With r2SCAN+rVV10, we obtain for monoclinic AuNb₂S₆ (C2/m) an Au 5d projected DOS at the Fermi level (states/eV per Au atom) of 0.21, a Nb 4d projected DOS at the Fermi level (states/eV per Nb atom) of 0.39 and a S 3p projected DOS at the Fermi level (states/eV per S atom) of 0.15.
With DFT (r2SCAN), we obtain for Ag5Au2Ga2 (C2/m) an Ag 4d projected DOS at the Fermi level (states/eV per Ag atom) of 0.055, an Au 5d projected DOS at the Fermi level (states/eV per Au atom) of 0.089, a Ga 4s projected DOS at the Fermi level (states/eV per Ga atom) of 0.095 and a Ga 4p projected DOS at the Fermi level (states/eV per Ga atom) of 0.57.
Calculations on monoclinic YPd₃Si₂ (C2/m) with DFT (r2SCAN) yield an Y 4d projected DOS at the Fermi level (states/eV per Y atom) of 0.61, a Pd 4d projected DOS at the Fermi level (states/eV per Pd atom) of 0.28 and a Si 3p projected DOS at the Fermi level (states/eV per Si atom) of 0.45.
Calculations on monoclinic SrCa₅Bi₆ (P2/m) with r2SCAN+rVV10 yield a Sr 4d projected DOS at the Fermi level (states/eV per Sr atom) of 0.17, a Ca 3d projected DOS at the Fermi level (states/eV per Ca atom) of 0.13, a Bi 6s projected DOS at the Fermi level (states/eV per Bi atom) of 0.010 and a Bi 6p projected DOS at the Fermi level (states/eV per Bi atom) of 0.36.
Calculations on rhombohedral Sc₁₃Ni₆In (R3̄m) with DFT (r2SCAN) yield a Sc 3d projected DOS at the Fermi level (states/eV per Sc atom) of 0.93, a Ni 3d projected DOS at the Fermi level (states/eV per Ni atom) of 0.31, an In 5s projected DOS at the Fermi level (states/eV per In atom) of 0.024 and an In 5p projected DOS at the Fermi level (states/eV per In atom) of 0.54.
With DFT (r2SCAN), we obtain for Sc4PtCu3 (R-3m) a Sc 3d projected DOS at the Fermi level (states/eV per Sc atom) of 0.72, a Pt 5d projected DOS at the Fermi level (states/eV per Pt atom) of 0.13 and a Cu 3d projected DOS at the Fermi level (states/eV per Cu atom) of 0.12.
Calculations on orthorhombic Sr₆Ga₂Bi (Immm) with DFT (r2SCAN) yield a Sr 4d projected DOS at the Fermi level (states/eV per Sr atom) of 0.38, a Ga 4s projected DOS at the Fermi level (states/eV per Ga atom) of 0.022, a Ga 4p projected DOS at the Fermi level (states/eV per Ga atom) of 0.64, a Bi 6s projected DOS at the Fermi level (states/eV per Bi atom) of 0.013 and a Bi 6p projected DOS at the Fermi level (states/eV per Bi atom) of 0.19.
Calculations on Ta6GaAl (R-3) with DFT (r2SCAN) yield a Ta 5d projected DOS at the Fermi level (states/eV per Ta atom) of 1.11, a Ga 4s projected DOS at the Fermi level (states/eV per Ga atom) of 0.037, a Ga 4p projected DOS at the Fermi level (states/eV per Ga atom) of 0.34 and an Al 3p projected DOS at the Fermi level (states/eV per Al atom) of 0.32.
With DFT (r2SCAN), we obtain for tetragonal BaPdAuGa₂ (P4/nmm) a Ba 5d projected DOS at the Fermi level (states/eV per Ba atom) of 0.43, a Pd 4d projected DOS at the Fermi level (states/eV per Pd atom) of 0.19, an Au 5d projected DOS at the Fermi level (states/eV per Au atom) of 0.085, a Ga 4s projected DOS at the Fermi level (states/eV per Ga atom) of 0.056 and a Ga 4p projected DOS at the Fermi level (states/eV per Ga atom) of 0.53.
With DFT (r2SCAN), we obtain for cubic Cu₃Ti₄O₁₂ (Im3̄) a Cu 3d projected DOS at the Fermi level (states/eV per Cu atom) of 0.52, a Ti 3d projected DOS at the Fermi level (states/eV per Ti atom) of 0.20 and an O 2p projected DOS at the Fermi level (states/eV per O atom) of 0.17.
Calculations on Ba3Sr3Ag2Zn (Amm2) with DFT (r2SCAN) yield a Ba 5d projected DOS at the Fermi level (states/eV per Ba atom) of 1.07, a Sr 4d projected DOS at the Fermi level (states/eV per Sr atom) of 0.73, an Ag 4d projected DOS at the Fermi level (states/eV per Ag atom) of 0.025 and a Zn 3d projected DOS at the Fermi level (states/eV per Zn atom) of 0.006.
With DFT (r2SCAN), we obtain for orthorhombic Zr₁₃In₃ (Amm2) a Zr 4d projected DOS at the Fermi level (states/eV per Zr atom) of 1.04, an In 5s projected DOS at the Fermi level (states/eV per In atom) of 0.026 and an In 5p projected DOS at the Fermi level (states/eV per In atom) of 0.34.
With DFT (r2SCAN), we obtain for monoclinic Y₃In₃Al (C2/m) an Y 4d projected DOS at the Fermi level (states/eV per Y atom) of 0.83, an In 5s projected DOS at the Fermi level (states/eV per In atom) of 0.025, an In 5p projected DOS at the Fermi level (states/eV per In atom) of 0.26 and an Al 3p projected DOS at the Fermi level (states/eV per Al atom) of 0.20.
Calculations on tetragonal BaTaP (P4/nmm) with r2SCAN+rVV10 yield a Ba 5d projected DOS at the Fermi level (states/eV per Ba atom) of 0.40, a Ta 5d projected DOS at the Fermi level (states/eV per Ta atom) of 0.27 and a P 3p projected DOS at the Fermi level (states/eV per P atom) of 0.040.
Calculations on tetragonal SrAu₂Zn₄ (P4₂/mnm) with DFT (r2SCAN) yield a Sr 4d projected DOS at the Fermi level (states/eV per Sr atom) of 0.54, an Au 5d projected DOS at the Fermi level (states/eV per Au atom) of 0.049 and a Zn 3d projected DOS at the Fermi level (states/eV per Zn atom) of 0.007.
Calculations on rhombohedral Hf₄TaC₅ (R3̄m) with DFT (r2SCAN) yield a Hf 5d projected DOS at the Fermi level (states/eV per Hf atom) of 0.14, a Ta 5d projected DOS at the Fermi level (states/eV per Ta atom) of 0.46 and a C 2p projected DOS at the Fermi level (states/eV per C atom) of 0.15.